Calculated properties

Within r²SCAN+rVV10, AgCuGa$_2$Te$_2$Se$_2$ (C2, #5) is found to have a computed E$_g$ (direct) of 0.60 eV and a computed band gap with SOC of 0.48 eV.

Within r²SCAN+U, olivine iron phosphate (Pnma, #62) is found to have a computed E$_g$ (direct) of 2.77 eV.

CuInMo$_2$O$_8$ (C2/c, #15) was studied in DFT-r2SCAN, where its computed E$_g$ (direct) equals 0.62 eV.

LiAlSi$_2$O$_6$·H$_2$O (P1, #1) was studied in DFT-r2SCAN, where its computed E$_g$ (direct) equals 5.67 eV.

Within r²SCAN+U, Na$_3$TiCl$_6$ (sodium hexachlorotitanate(III)) (P2$_1$/c, #14) is found to have a computed E$_g$ (direct) of 1.78 eV.

pyrochlore samarium zirconate was studied in DFT-r2SCAN (remark: 4f levels left out), where its computed E$_g$ (direct) equals 3.83 eV.

Within DFT-r2SCAN, Ba$_2$NdBiO$_6$ (C2/m, #12) (remark: 4f levels left out) is found to have a computed E$_g$ (direct) of 2.63 eV, a computed band gap with SOC of 2.56 eV and a computed SOC-corrected minimum direct gap of 2.65 eV.

monoclinic Sr3Y2UP6 (#12) was studied in r²SCAN+rVV10, where its computed E$_g$ (direct) equals 0.88 eV and its computed band gap with SOC equals 0.75 eV.